DFT results

calcium bromide chloride (CaBrCl) (P2/m, monoclinic); HSE06@PBE; computed band gap: 6.39 eV
(100)-oriented body-centered tetragonal indium surface, 10.1 Å slab; LDA; computed band gap: 0.00 eV [experimental value: bulk In (I4/mmm): band gap 0 eV (a metal, no gap)]
Y2TaNbO8 (P2); r²SCAN; computed band gap: 4.03 eV
(100)-oriented RbCuTe surface (P4/nmm, tetragonal), 4.7 Å slab; HSEsol; computed band gap: 1.28 eV